Calculated properties

Formula  Space group  System  Theory  Remark  Result  measured
Co₃GePtSi₃  R3  neutral Co-on-Pt antisite (Co_{Pt}), 32-atom cell  DFT-PBE  -  mean outward shift of the defect site's first shell of neighbours -0.073 Å; largest shift of a host atom 0.120 Å  -
hcp Ni  P63/mmc  (0001) surface, 8.0 Å film  WC  doubtful: it includes the strain energy of another functional's geometry  surface energy 2.19 J/m2  Ni (Fm-3m): mean surface energy = 1.9 J/m² (solid-vapour, near melting point)
GeSb₂Se₂Te₂  R3̄m  neutral Ge-on-Se antisite (Ge_{Se}), 28-atom cell  AM05  doubtful: the cells may differ in a second way, such as a distortion that only some of them made, so their differences needn't come from the stated change  density of states within about 0.4 eV of the Fermi level 0.410 states/eV per atom  -
Ba₂FeNbO₆  P4/mmm  -  DFT-r2SCAN  not the ground state  density of states within about 0.4 eV of the Fermi level 0.136 states/eV per atom; spin polarisation near the Fermi level -51.89 %; largest spin moment on one atom 3.824 μB  -